| Compound | Case | Theory | Remark | Result |
|---|---|---|---|---|
| gas-phase reaction CoCl(NH₂)⁻ → CoCl⁻ + NH₂ | - | ωB97M-V//ωB97X-D3(BJ) | not checked against measurements | D(0 K) 3.66 eV |
| InGaZnO₄ with an amorphous structure | Ga atom (bonded to 4 O; 3.35 Å from the defect) at an O vacancy holding one H (charge -1; as H on metal; the missing O was bonded to 1 Ga and 3 Zn; nearest metals Zn at 1.8 Å, Zn at 1.9 Å, Zn at 2.0 Å, Ga at 3.0 Å and In at 3.3 Å) | HSE06 on r2SCAN geometries | such values missed their lab check; a learned potential made the glass; it may ionize in a larger cell; metals trap two of the electrons, and in HSE06 such forms are almost never as stable as charge +1 | ⁷¹Ga C_Q -10.0 MHz |